MgMnB4 in Pbam / a learned potential, quasi-harmonic to first order, on a structure that the potential relaxed and DFT didn't / coefficient of linear thermal expansion parallel to c at 300 K (machine learning force field): 10.6 ×10⁻⁶ K⁻¹
Ti5Ga3H in P63/mcm / a learned potential, quasi-harmonic to first order, on a structure that the potential relaxed and DFT didn't / coefficient of linear thermal expansion parallel to c at 300 K (machine learning force field): 15.7 ×10⁻⁶ K⁻¹